Calculated properties

α-Al₂O₃ in #167, defect pair of carbon replacing oxygen and gallium replacing aluminum, charge -1, spin 1/2, about C1 symmetry, nucleus: C with 1 Ga at 1.86 Å and 3 Al at 1.89 to 1.98 Å, part of the defect and with the most spin; DFT-HSE06; isotropic ¹³C hyperfine coupling constant 38.6 MHz; axial component b of the carbon-13 hyperfine tensor (A∥ = a + 2b) 65.7 MHz; Voronoi spin population of the atom 0.734 electrons; s contribution to the site's PAW-sphere spin magnetisation 0.018 electrons; spin-up minus spin-down p occupation in the atom's PAW sphere 0.367 electrons
alpha-quartz SiO₂, defect pair of boron replacing silicon and copper in an interstitial position, net charge 0 e; DFT-r2SCAN; Bader partial charge q on one silicon atom lying 4.1 Å from the defect center 3.25 e; Bader partial charge q on one oxygen atom lying 5.1 Å from the defect center -1.63 e
solid Cu(thd)2, molecular crystal, space group P21/c, Z = 2 in the primitive cell; PBE0-D4//rev-vdW-DF2 (remark: the same calculation in rev-vdW-DF2 missed its lab check on differences between like compounds; melting and decomposition are ignored; this method overstates metal-organics' vapor pressures, on average over tenfold; a very soft mode may overstate the entropy and pressure); log10 vapour pressure (Pa) at 25 °C -2.7; log10 vapour pressure (Pa) at 125 °C 2.7; log10 vapour pressure (Pa) at 225 °C 5.9
amorphous oxide with a metal composition of In:Ga:Zn = 10:1:1, O atom (bonded to 4 In at 2.11 to 2.48 Å), melt-quench model no. 7, without defects; r2SCAN with semicore states (remark: such values missed their lab check; a learned potential made the glass); oxygen-17 quadrupolar coupling C_Q 1.97 MHz
beta-Ga₂O₃ in #12, defect pair of hafnium replacing gallium and indium replacing gallium, q = +1, 6-fold coordinated Ga site, host Ga–O bond lengths 1.94–2.07 Å; DFT-r2SCAN (remark: such values missed their lab check); initial-state E_B(defective) − E_B(pristine) for O 1s, averaged over 2 atoms 1.4 Å from the defect center 0.40 eV; initial-state O 1s BE shift vs. pristine bulk (one atom at 2.5 Å from the defect center, lower-valued of 2 distinct environments there) 0.31 eV; initial-state O 1s core-level binding energy shift relative to the pristine crystal for an atom 2.5 Å from the defect center (higher value of 2 inequivalent site types at that distance) 0.67 eV; initial-state O 1s BE shift vs. pristine bulk (one atom at 2.6 Å from the defect center, lower-valued of 2 distinct environments there) 0.35 eV; initial-state O 1s core-level binding energy shift relative to the pristine crystal for an atom 2.6 Å from the defect center (higher value of 2 inequivalent site types at that distance) 0.42 eV; initial-state E_B(defective) − E_B(pristine) for O 1s, averaged over 2 atoms 3.3 Å from the defect center 0.61 eV
interfacial diffusion of Y along the Ti-terminated Rh(111)–TiN(111) coincidence boundary, 16:13 coincidence cell, rotation angle 13.9°, TiN strained by -0.4% and -0.4%; DFT-r2SCAN (remark: this method missed its lab check; an idealized interface); [-101] diffusion activation energy, migration plus any defect formation 2.82 eV; [1-21] diffusion activation energy, migration plus any defect formation 2.82 eV; change in diffusion activation energy from bulk to boundary (direction of lowest activation energy) -0.31 eV; minimum Q_gb plus segregation energy, relative to lattice diffusion -0.55 eV
uncharged aqueous species [NbO(C₂H₃O₂)(C₂H₄O₂)(OH)₂(H₂O)], distorted octahedral, singlet, ligand bound by 2 carboxyl O, protonated at carboxyl O; ligand, in any protonation state: acetate; B3LYP-D4/C-PCM with no outer waters; O–H distance for the bond involving the most positive hydrogen atom 0.971 Å; zero point energy E_ZP 437.9 kJ mol⁻¹; Nb coordination number 6
adsorbate-free Pt(111) surface, ordered monolayer of the thiol C10H5F17S (R-SH → RS* + ½ H2, R = 1H,1H,2H,2H-perfluorodecyl), molecules packed at 3 per nm², 1 to a cell; BEEF-vdW on rev-vdW-DF2 geometries (remark: not checked against measurements); reaction energy per molecule relative to the uncoated surface and gas-phase molecules (negative = favorable) -1.78 eV; work function Φ of the uncoated substrate 5.92 eV
β-Si₃N₄ in #176, defect pair of carbon replacing nitrogen and a vacant nitrogen site, N sites with 3 Si ligands, mean bond length 1.73 Å, and 3 Si ligands, mean bond length 1.74 Å, net spin moment 1 μB when the charge is +1 and 0 μB when it is 0, metastable geometry at charge +1; r2SCAN + one-dimensional multiphonon theory with HSE06 coupling (remark: one charge is never the lowest (negative U); from an extrapolated curve; such values missed their lab check badly, and real capture can be far faster); direct multiphonon-emission cross section for valence-band hole capture at 300 K, q = 0 3.2e-15 cm²
ordered Hf₀.₅Zr₀.₅O₂ in #7, defect pair of carbon replacing oxygen and gallium replacing hafnium, polar o-phase, (001) planes stacked Hf/Zr/Hf/Zr, q = +3, O site with 2 × d(Zr–O) of 2.04–2.16 Å and 1 × d(Hf–O) of 2.13 Å; DFT-r2SCAN (remark: such values missed their lab check); initial-state O 1s core-level binding energy shift relative to the pristine crystal for an atom 1.8 Å from the defect center 1.48 eV; initial-state O 1s core-level binding energy shift relative to the pristine crystal for an atom 2.0 Å from the defect center 1.60 eV; initial-state O 1s core-level binding energy shift relative to the pristine crystal for an atom 2.3 Å from the defect center 0.50 eV; initial-state O 1s core-level binding energy shift relative to the pristine crystal for an atom 2.4 Å from the defect center 0.37 eV; initial-state O 1s BE shift vs. pristine bulk (one atom at 2.5 Å from the defect center, lower-valued of 2 distinct environments there) 1.03 eV; initial-state O 1s core-level binding energy shift relative to the pristine crystal for an atom 2.5 Å from the defect center (higher value of 2 inequivalent site types at that distance) 1.43 eV
GaF₃ + SiCl₄ → GaClF₂ + SiCl₃F TS (ligand exchange, gas phase), singlet PES; ωB97X-D3(BJ); forming Si–F bond length 1.80 Å; MBO(Si···F) for the bond being formed 0.68
rock salt AlN with Ca on 12.5% of the cation sites and Sn on 12.5% of the cation sites, stress-free, one quasi-random Al36Ca6Sn6N48 cell; r2SCAN+rVV10; cell volume per cation 19.01 Å3
monoclinic HfO2 in P21/c, Y on Hf's site next to interstitial H, net spin 1 μB at charge -1 and 0 μB at charge -2, in a metastable form at charge -2; DFT-r2SCAN (remark: one charge is never the lowest (negative U); the pair isn't bound at some charges; one charge would lose its carrier to a band; such barriers missed their lab check, and real ones can be far lower); electron capture barrier E_b (classical, CCD, initial charge state q = -1) 0.32 eV
Zn2SnO4 in P4122, Mg on Zn's site, on the 4a site with 6 O neighbours at a mean 2.13 Å; DFT-r2SCAN (remark: this charge state isn't settled); distance between Mg and its nearest neighbor O in the +1 charge state 2.03 Å; off-center displacement of Mg (charge state +1) 0.06 Å
clean Ge(001)-2×1, reaction GeH3C4H9(g) → GeH2C4H9* + H* (dissociative adsorption) at the two atoms of one dimer (bare Ge and bare Ge), 2.56 nm² cell; HSE06-D3(BJ)//r2SCAN+rVV10 (remark: r2SCAN+rVV10 missed its lab check on barriers); activation barrier relative to the adsorbed state 0.65 eV; transition state energy with respect to the isolated reactants -0.24 eV; reverse barrier 1.87 eV; overall energy barrier (largest rise from any state to a later one) 0.65 eV
the transition state of the gas-phase oxidative addition NbCp(CO)3 + SiH2Cl2 → Nb(SiH2Cl)CpCl(CO)3, singlet path; ωB97X-D3(BJ); length of the breaking Si–Cl bond 2.17 Å; Mayer bond index of the breaking Si···Cl bond 0.83; forming Nb–Si bond length 2.94 Å; MBO(Nb···Si) for the bond being formed 0.34; forming Nb–Cl bond length 2.60 Å; MBO(Nb···Cl) for the bond being formed 0.52